First-principles data

RhRu3 (P-6m2) (-1% isotropic strain within the (0001) plane) was studied in PBEsol, where its average DOS within approximately ±0.2 eV of the Fermi level equals 0.832 states/eV per atom, its Fermi velocity averaged over the Fermi surface equals 5.547 10⁵ m/s, its strain energy per atom equals 5.890 meV per atom and its mean biaxial stress (tension positive) equals -7.273 GPa.

Within PBE, WReSe4 (P-6m2) is found to have an average DOS within approximately ±0.2 eV of the Fermi level of 0.559 states/eV per atom, a spin polarization near EF of 10.97 % and a highest spin magnetic moment among all atomic sites of 0.281 μB.

Within LDA, MoWTa (Fmm2) (-0.8% isotropic strain within the (001) plane) is found to have an average DOS within approximately ±0.2 eV of the Fermi level of 0.456 states/eV per atom, a Fermi velocity averaged over the Fermi surface of 8.326 10⁵ m/s, a strain energy per atom of 2.883 meV per atom and a mean biaxial stress (tension positive) of -3.587 GPa.

SrCaTa2O6 (Imm2) was studied in PBE, where its average DOS within approximately ±0.2 eV of the Fermi level equals 0.273 states/eV per atom.

AlAgMo3Nb3 (Pmm2) (+1.2% [010] uniaxial strain) was studied in PBEsol, where its average DOS within approximately ±0.2 eV of the Fermi level equals 1.053 states/eV per atom, its strain energy per atom equals 1.977 meV per atom and its uniaxial stress σ (positive in tension) equals 3.445 GPa.

Within PBEsol, CdTi2Si (Pmmm) (+5.4% [010]/[100] shear strain) is found to have an average DOS within approximately ±0.2 eV of the Fermi level of 0.916 states/eV per atom, a Fermi velocity averaged over the Fermi surface of 2.376 10⁵ m/s, a strain energy per atom of 13.05 meV per atom and a shear stress component of 4.848 GPa.

Within optB88-vdW, SnGeSi (P3m1) (+2.4% [0001] uniaxial strain) is found to have an average DOS within approximately ±0.2 eV of the Fermi level of 0.066 states/eV per atom, a strain energy per atom of 5.043 meV per atom and a uniaxial stress σ (positive in tension) of 2.484 GPa.

Within PBEsol, NiCo2Ti (P4/mmm) is found to have an average DOS within approximately ±0.2 eV of the Fermi level of 0.945 states/eV per atom, a Fermi velocity averaged over the Fermi surface of 2.384 10⁵ m/s, a spin polarization near EF of -51.84 % and a highest spin magnetic moment among all atomic sites of 0.874 μB.

Within r²SCAN, WSnSeTe3 (P3m1) is found to have an average DOS within approximately ±0.2 eV of the Fermi level of 0.374 states/eV per atom.

SnTe (R-3m) (on the lattice of GeTe) was studied in rVV10 (remark: doubtful), where its average DOS within approximately ±0.2 eV of the Fermi level equals 0.095 states/eV per atom.

Within PBEsol, Cu5Nb2Ti3 (P3m1) (at a pressure of 10 GPa) (remark: doubtful: the average over energy may be far from the value at the Fermi level itself, and can even change the other way) is found to have an average DOS within approximately ±0.2 eV of the Fermi level of 0.879 states/eV per atom.

Co3VN (Pm-3m) was studied in PBEsol, where its average DOS within approximately ±0.2 eV of the Fermi level equals 1.146 states/eV per atom, its spin polarization near EF equals 36.33 % and its highest spin magnetic moment among all atomic sites equals 1.277 μB.